At the RPBE level, O at the Σ5 (210)[001] symmetric tilt grain boundary in fcc Au (one solute atom per 0.76 nm²) (remark: the same calculation in r2SCAN missed its lab check) shows a segregation energy at the most stable site, relative to an interstitial site in bulk Au (negative = favorable segregation) of -0.50 eV.